DFT results

compound & symmetry & case & functional & remark & result & lab value \\
\hline
ordered Ge0.3Si0.7 & Cm & gallium on the silicon site (site 6 of 7), substitution level 1/21 & AM05 & doubtful: the k-points may have missed a band edge, or a crossing of bands & theoretical widest gap in the density of states around E_F 0.534 eV; theoretical energy gap between occupied and unoccupied states 0.000 eV & Ge0.3Si0.7 (alloy, amorphous): optical gap 1.55 eV (film, hydrogenated (a-Si1-xGex:H), glow discharge) \\
Ni4Mn3Al & Im-3m & - & SevenNet-l3i5 (machine-learned potential) & - & Voigt–Reuss–Hill shear modulus 38.67 GPa; Hill Young's modulus E_H 107.4 GPa; maximum phonon frequency at Γ (simulation cell) 297.2 cm-1; enthalpy of mixing ΔH_mix from the Pm-3m end members NiAl and NiMn 2.513 meV/atom; Hill-averaged Poisson ratio 0.389 & - \\